DFT results

Calculations on the etch step (*O)3Si(OH) + H2O(g) + NH3(g) → (*O)2Si(OH)2 + *OH + NH3(g) (H2O breaking the Si-O back bond, with NH3 as the proton's relay) on (101)-oriented α-cristobalite SiO$_2$ with 4.9 single surface silanol groups per square nanometer (1.63 nm² cell) with transition-state theory on rev-vdW-DF2//r2SCAN+rVV10 (remark: r2SCAN+rVV10 missed its lab check on barriers; the products lie above the transition state) yield a decadic logarithm of the barrier-crossing rate constant in s⁻¹ from the adsorbed state at 25 °C of -5.6, a decadic logarithm of the barrier-crossing rate constant in s⁻¹ from the adsorbed state at 250 °C of 1.6 and a decadic logarithm of the barrier-crossing rate constant in s⁻¹ from the adsorbed state at 600 °C of 5.4.
With transition-state theory on HSE06-D3(BJ)//r2SCAN+rVV10, we obtain for the etch step (*Si)2(*SiH)SiH + H2O(g) + NH3(g) → (*Si)2(*SiH)Si(OH) + H2(g) + NH3(g) (H2O replacing H, with NH3 as the proton's relay) on Si(100) 2×1 with both atoms of every dimer bearing one H (1.18 nm² cell) (remark: r2SCAN+rVV10 missed its lab check on barriers; the saddle may be that of another motion) a common logarithm of the elementary-step rate constant in s⁻¹ at 25 °C, referenced to the adsorbed state of -1.8, a common logarithm of the elementary-step rate constant in s⁻¹ at 250 °C, referenced to the adsorbed state of 3.4 and a common logarithm of the elementary-step rate constant in s⁻¹ at 600 °C, referenced to the adsorbed state of 6.1.